Computed values

PBE0-D3(BJ)//ωB97X-D3(BJ) gives the gas-phase protolysis Ir(CH2CHCH2)(CO)3 + HCOOH → Ir(HCOO)(CO)3 + CH3CHCH2 (remark: the same calculation in ωB97M-V missed its lab check on transition metals' reaction enthalpies) a reaction enthalpy ΔH_r (298 K) of -5.9 kJ mol⁻¹.

r²SCAN predicts that a Ga atom (bonded to 4 O; 3.50 Å from the defect) at interstitial H (charge -1; as H on metal; nearest metals Ga at 1.5 Å, Ga at 2.9 Å, Ga at 2.9 Å, Ga at 3.0 Å and Ga at 3.3 Å) in Ga₂O₃ in the amorphous state (remark: not checked against measurements; a learned potential made the glass; usually not the lowest form at this charge; without the cell's charged background, about 0.2 eV higher per unit of positive charge; with the core hole its sign may differ) has an initial-state Ga 1s core-level shift (CLS) from the mean Ga binding energy in the defect-free film of -0.29 eV and a change in the atom's initial-state Ga 1s binding energy on introducing the defect of -0.24 eV.

ωB97M-V//PBE0-D3(BJ) predicts that the gas-phase reaction P(NEtMe)3 + H2O → P(NEtMe)2(OH) + HNEtMe (remark: not checked against measurements) has a ΔrH(298 K) of -18.4 kJ mol⁻¹, a reaction free energy at 298 K and 1 bar of -30 kJ mol⁻¹, a reaction free energy at 500 K and 1 bar of -40 kJ mol⁻¹ and a reaction free energy at 700 K and 1 bar of -50 kJ mol⁻¹.

r²SCAN gives interstitial W in monoclinic HfO2 (P21/c) (remark: this charge state isn't settled) a net atomic charge of W from Bader analysis, defect charge state +4 of 2.32 e.

PBEsol (partly with r2SCAN force constants) + T-matrix and Boltzmann transport gives B on In's site in ZnInGaO4 (R3m) (ordered model, neutral, B relaxed off the site, like an interstitial beside a vacancy, 1e20 defects/cm³) (remark: the same calculation in r2SCAN missed its lab check; the real, disordered material conducts heat much less well) an avg. phonon-defect scattering rate (ΔM only, f = 0.5 THz) of 0.013 ns⁻¹, an avg. phonon-defect scattering rate (ΔM only, f = 1 THz) of 0.19 ns⁻¹, an avg. phonon-defect scattering rate (ΔM only, f = 1.5 THz) of 0.96 ns⁻¹, an avg. phonon-defect scattering rate (ΔM only, f = 2 THz) of 1.9 ns⁻¹, an avg. phonon-defect scattering rate (ΔM only, f = 3 THz) of 11 ns⁻¹ and an avg. phonon-defect scattering rate (ΔM only, f = 4 THz) of 30 ns⁻¹.

PBEsol at r2SCAN's lattice predicts that the Mg-Hf pair (Mg_Si–Hf_Si) in β-Si₃N₄ (charge 0, C1 symmetry) has a mean separation of the defect's magnesium atom from 3 neighbouring nitrogen atoms of 1.918 Å.

r2SCAN+rVV10 gives the etch step (*O)2SiF2 + F(g) → (*O)SiF3 + *O• (F• breaking the Si-O back bond, from the Si side) on amorphous SiO₂ with 4.1 F/nm² (at a site where one Si atom starts bonded to F at 1.56, F at 1.58, O at 1.60, O at 1.61 Å, 1.45 nm² cell) (remark: one patch of a glass that a learned potential made; one site of one small amorphous model; the surface is metastable, as it has a lower form) a zero-point vibrational energy correction to the adsorption energy before reaction of 0.01 eV and a zero-point energy correction to the reaction energy, from separated reactants to product of 0.02 eV.

HISS gives oxygen interstitial (O_i) in a-In-Ga-Zn-O with In:Ga:Zn = 2:1:2 (at a site where it rests at charge 0 as a peroxide ion, with O bonded to Zn at 1.99 Å, Zn at 1.99 Å, and O bonded to Zn at 1.96 Å, In at 2.24 Å) (remark: a learned potential made the glass; not checked against measurements, and a related check on crystals missed; a single hole may be bound too weakly; one site in one model; a lower form of another sort isn't counted) a (0/-1) CTL below the CBM of 0.16 eV, a (-1/-2) CTL below the CBM of 1.60 eV, a (0/-1) CTL above the VBM of 3.14 eV and a (-1/-2) CTL above the VBM of 1.71 eV.